Calculations on the (1 1 0) surface of high-pressure orthorhombic FeP4 (8.9 Å thick film) with r2SCAN+rVV10 yield a valence band maximum below the vacuum level of 5.54 eV.
With DFT-PBEsol, we obtain for a (11-20)-oriented film of ordered InP0.75As0.25 (approx. thickness: 10 Å, orientation: {110} (parent cubic basis), substitution: N for outermost As) a valence band maximum below the vacuum level of 5.08 eV.
With HSEsol, we obtain for a (010)-oriented film of ordered Cd0.8Zn0.2S (~10 Å slab cut parallel to the {110} planes of the cubic parent structure) a valence band maximum below the vacuum level of 6.60 eV.
With DFT (LDA), we obtain for the (1 1 0) surface of RbLiO in #62 (9.2 Å thick film) a valence band maximum below the vacuum level of 2.54 eV.
With TM, we obtain for the (11-20) surface of YTlSSe in P63mc (6.0 Å film) a valence band maximum below the vacuum level of 4.34 eV.
With PBE0@PBE, we obtain for the (0 0 1) surface of TaNO in #12 (6.4 Å thick film) a valence band maximum below the vacuum level of 7.19 eV.
With DFT-HSE06, we obtain for the (0 0 1) surface of IrPTe in #61 (12.2 Å thick film) a valence band maximum below the vacuum level of 5.27 eV.
Calculations on the (0 0 1) surface of BaMgS2 in #62 (13.8 Å thick film) with DFT-PBEsol yield a valence band maximum below the vacuum level of 5.68 eV.
Calculations on the (11-20) surface of Ba2Zn2SiSn in P-6m2 (9.0 Å film) with DFT-HSE06 yield a valence band maximum below the vacuum level of 3.34 eV.
Calculations on neutral V(La) in a sheet of LaHI2 (64 atoms per supercell) with DFT-HSE06 yield a valence band maximum below the vacuum level of 6.79 eV.
With DFT-HSE06, we obtain for the (1 0 0) surface of trirutile NiTa2O6 (7.1 Å thick film) a valence band maximum below the vacuum level of 8.62 eV.
Calculations on the (1 0 0) surface of Pb2AuI7 in #2 (8.6 Å thick film) with DFT-PBEsol yield a valence band maximum below the vacuum level of 5.86 eV.
Calculations on the (1 0 0) surface of FrNaH2 in #129 (4.5 Å thick film) with r2SCAN+SOC yield a valence band maximum below the vacuum level of 3.96 eV.
With DFT-r2SCAN, we obtain for the (11-20) surface of InAl4As4Sb in #160 (4.1 Å thick film) a valence band maximum below the vacuum level of 5.71 eV.
Calculations on the (0 0 1) surface of CsHgBrI2 in #11 (8.2 Å thick film) with TASK yield a valence band maximum below the vacuum level of 6.14 eV.
With MVS, we obtain for a two-dimensional crystal of ordered WSe0.5Te1.5 in #8 (3-layer-thick film) (remark: doubtful) a valence band maximum below the vacuum level of 4.31 eV.
With DFT-HSE06, we obtain for neutral Sn(S) (3-fold site) in a sheet of Sn2S3 (30 atoms per supercell) (remark: doubtful) a valence band maximum below the vacuum level of 5.52 eV.
Calculations on the (101) surface of ThP2S6 in P42/m (11.3 Å film) with DFT-HSE06 yield a valence band maximum below the vacuum level of 7.05 eV.
With HISS, we obtain for the (001) surface of Cs2IrOCl5 in Cmcm (17.3 Å film) a valence band maximum below the vacuum level of 7.89 eV.
With DFT-HSE06, we obtain for the (0 1 0) surface of SnZnO2 in #6 (5.1 Å thick film) a valence band maximum below the vacuum level of 5.44 eV.
With DFT-r2SCAN, we obtain for the (11-20) surface of Sr2YSbO6 in #148 (8.8 Å thick film) a valence band maximum below the vacuum level of 5.89 eV.
With DFT-HSE06, we obtain for the (010) surface of Cu2GeS3 in Imm2 (5.5 Å film) a valence band maximum below the vacuum level of 5.54 eV.
Calculations on the (1 0 0) surface of ordered GaP0.4Sb0.6 in #44 (8.3 Å thick film) with r2SCAN-L yield a valence band maximum below the vacuum level of 4.97 eV.
With DFT-r2SCAN, we obtain for the (010) surface of La2S3 in C2/m (18.9 Å film) a valence band maximum below the vacuum level of 5.15 eV.
Calculations on a two-dimensional crystal of AsP in #11 (4-layer-thick film) with HSE06+D3(BJ) yield a valence band maximum below the vacuum level of 5.17 eV.
Calculations on the (1 1 0) surface of Sr2ZnPAs in #36 (16.3 Å thick film) with MVS yield a valence band maximum below the vacuum level of 2.87 eV.
Calculations on a sheet of SnPt3S4Se4 in Cm (2 layers) with DFT (LDA) (remark: doubtful) yield a valence band maximum below the vacuum level of 5.93 eV.
Calculations on the (1 1 0) surface of Mn2Sn3O8 in #12 (10.5 Å thick film) with DFT-HSE06 yield a valence band maximum below the vacuum level of 6.88 eV.
With HSE12, we obtain for the (0 1 0) surface of In2AlP3 in #8 (18.3 Å thick film) a valence band maximum below the vacuum level of 5.93 eV.
Calculations on the (0 1 0) surface of Ga3NPAs in #44 (7.4 Å thick film) with AM05 yield a valence band maximum below the vacuum level of 4.56 eV.
With PBEsol+D3, we obtain for the (1 1 0) surface of NaAgC2 in #123 (7.9 Å thick film) a valence band maximum below the vacuum level of 5.54 eV.
Calculations on the (11-20) surface of SrCuBi in #194 (6.9 Å thick film) with HSE12 yield a valence band maximum below the vacuum level of 4.17 eV.